First-principles data

H transfer to the surface (Si2H6* → SiH3SiH2* + H*) on the Si-terminated Mo3Si(110) slab with a preadsorbed I layer of 5.9 atoms nm⁻², 1.35 nm² cell / harmonic transition-state theory on optB88-vdW//rev-vdW-DF2 (remark: the same calculation in rev-vdW-DF2 missed its lab check on clean surfaces' barriers; getting through the layer probably has a higher barrier) / base-10 logarithm of the per-site reverse rate constant in s⁻¹ at 300 °C and unit coverages 10.8 / log10(s_r) at 300 °C, with s_r the reactive sticking coefficient without blocking by the layer -6.7
reaction Si2H6* → SiH3SiH2* + H* on Ru/Si-terminated CsCl-type RuSi(110) with 2.1 trimethylenemethane (tmm) per nm² preadsorbed, 0.97 nm² cell, tmm: trimethylenemethane / harmonic transition-state theory on r²SCAN+rVV10//rev-vdW-DF2 (remark: the same calculation in rev-vdW-DF2 missed its lab check on clean surfaces' barriers; a bond is so stretched that an adsorbate may be little more than its pieces) / base-10 logarithm of the per-site reverse rate constant in s⁻¹ at 300 °C and unit coverages 6.7
reaction Ru(cymene)(tmm)* → Ru(cyclo[C(C(CH3)2)CHCHC(CH3)CHCH])(tmm)* + H* on Ru(0001), cymene: p-cymene, tmm: trimethylenemethane / harmonic transition-state theory on optB88-vdW//rev-vdW-DF2 (remark: the same calculation in rev-vdW-DF2 missed its lab check on barriers; an adsorbate's ring lies on the surface, and has nearly left its metal) / base-10 logarithm of the per-site reverse rate constant in s⁻¹ at 300 °C and unit coverages -15.0
dissociation of adsorbed SiH3Cl into SiH2Cl* and H* on Si-terminated NbSi2(10-12) bearing 3.9 N(CH3)2 per nm², 1.53 nm² cell / harmonic transition-state theory on optB88-vdW//rev-vdW-DF2 (remark: the same calculation in rev-vdW-DF2 missed its lab check on clean surfaces' barriers; the layer rearranges into a higher form than its reference, and a lower one may exist) / base-10 logarithm of the per-site reverse rate constant in s⁻¹ at 300 °C and unit coverages 5.9
loss of one H atom from adsorbed SiH4 to the Mo(321) surface, leaving SiH3* and H*, at a silicon precoverage of 5.4 atoms per nm², 1.11 nm² cell / harmonic transition-state theory on RPBE//rev-vdW-DF2 (remark: an adsorbed state may be short-lived) / base-10 logarithm of the per-site reverse rate constant in s⁻¹ at 300 °C and unit coverages 5.7
reaction Rh(MeCp)(chd)* + H* → Rh(chd)* + MeCpH* on Rh(211), MeCpH: 1-methylcyclopentadiene, chd: 1,3-cyclohexadiene / harmonic transition-state theory on r²SCAN+rVV10//rev-vdW-DF2 (remark: the same calculation in rev-vdW-DF2 missed its lab check on barriers; the saddle is only one stage's, and another may be higher; a lower path, on which other bonds change too, may exist; DFT didn't follow the whole path; the slab's lower magnetic state isn't used) / base-10 logarithm of the per-site reverse rate constant in s⁻¹ at 300 °C and unit coverages -11.0
the reaction CH3CH2I* → CH2CH2I* + H* on Ir(111) precovered with 1.9 (MeCp) per nm², 1.61 nm² cell / harmonic transition-state theory on RPBE//rev-vdW-DF2 (remark: further bonds break past the saddle) / base-10 logarithm of the per-site reverse rate constant in s⁻¹ at 300 °C and unit coverages 11.8
Si2H6* → SiH3SiH2* + H* step on Co/Si-terminated CoSi(100) carrying 0.6 preadsorbed 1,4-diisopropyl-1,4-diazabutadiene (iPr-dad) ligands per nm², 1.56 nm² cell, iPr-dad: 1,4-diisopropyl-1,4-diazabutadiene / harmonic transition-state theory on rev-vdW-DF2 (remark: this method missed its lab check on clean surfaces' barriers) / base-10 logarithm of the per-site reverse rate constant in s⁻¹ at 300 °C and unit coverages 5.1 / log10(s_r) at 300 °C, with s_r the reactive sticking coefficient without blocking by the layer 0.0
the reaction SiI3* → SiI2* + I* on Ni/Si-terminated NiSi(010) (axes b < a < c) / harmonic transition-state theory on rev-vdW-DF2 (remark: this method missed its lab check on barriers) / base-10 logarithm of the per-site reverse rate constant in s⁻¹ at 300 °C and unit coverages 4.9
dissociation of Mo(C6H6)2* into Mo(C6H6)* and C6H6* on Mo/N-terminated β-Mo2N(001) / harmonic transition-state theory on optB88-vdW//rev-vdW-DF2 (remark: the same calculation in rev-vdW-DF2 missed its lab check on barriers; the path may rise further; a lower path, on which other bonds change too, may exist; only an estimate, as no saddle converged) / base-10 logarithm of the per-site reverse rate constant in s⁻¹ at 300 °C and unit coverages -21.8 / log10 of the reactive sticking coefficient at 300 °C -0.2